DFT results

Task: estimate the r²SCAN result for SrAs2O6 (P63/mcm).
Answer: highest phonon frequency 780 cm-1, highest longitudinal phonon frequency at gamma 780 cm-1, mean phonon frequency 424 cm-1, Debye temperature of the mean phonon frequency 813 K, widest phonon gap 15 cm-1 and zero point energy 78.9 meV/atom

Task: estimate the r²SCAN+rVV10 result for LaOI (P4/nmm).
Answer: highest phonon frequency 523 cm-1, highest longitudinal phonon frequency at gamma 523 cm-1, mean phonon frequency 193 cm-1, Debye temperature of the mean phonon frequency 370 K, widest phonon gap 69 cm-1 and zero point energy 35.9 meV/atom

Task: estimate the r²SCAN result for monoclinic LiPr2OsO6 (P2_1/c).
Answer: highest phonon frequency 707 cm-1, mean phonon frequency 331 cm-1, Debye temperature of the mean phonon frequency 634 K, widest phonon gap 22 cm-1, zero point energy 61.5 meV/atom and isochoric specific heat at 298 K 0.343 J/(g K)

Task: estimate the r²SCAN+rVV10 result for monoclinic AlC4N2H4Br3 (C2/c).
Answer: highest phonon frequency 3211 cm-1, mean phonon frequency 881 cm-1, Debye temperature of the mean phonon frequency 1691 K, widest phonon gap 1549 cm-1, zero point energy 163.9 meV/atom and isochoric specific heat at 298 K 0.507 J/(g K)

Task: estimate the r²SCAN+rVV10 result for orthorhombic C2H4O2 (Pna2_1).
Answer: highest phonon frequency 3170 cm-1, highest longitudinal phonon frequency at gamma 3170 cm-1, mean phonon frequency 1153 cm-1, Debye temperature of the mean phonon frequency 2212 K, widest phonon gap 1040 cm-1 and zero point energy 214.4 meV/atom

Task: estimate the r²SCAN+U result for monoclinic Ni3Mo2O8(TeO3) (C2/m).
Answer: highest phonon frequency 988 cm-1, highest longitudinal phonon frequency at gamma 981 cm-1, mean phonon frequency 378 cm-1, Debye temperature of the mean phonon frequency 724 K, widest phonon gap 89 cm-1 and zero point energy 70.2 meV/atom

Q: What does r²SCAN give for monoclinic Na5InS4 (P2_1/m)?
A: The highest phonon frequency is 342 cm-1, the highest longitudinal phonon frequency at gamma is 342 cm-1, the mean phonon frequency is 172 cm-1, the Debye temperature of the mean phonon frequency is 330 K, the widest phonon gap is 0 cm-1 and the zero point energy is 32.0 meV/atom.

Q: What does r²SCAN give for triclinic Na2Cu2Si4O11 (P-1)?
A: The highest phonon frequency is 1227 cm-1, the highest longitudinal phonon frequency at gamma is 1226 cm-1, the mean phonon frequency is 463 cm-1, the Debye temperature of the mean phonon frequency is 887 K, the widest phonon gap is 98 cm-1 and the zero point energy is 86.0 meV/atom.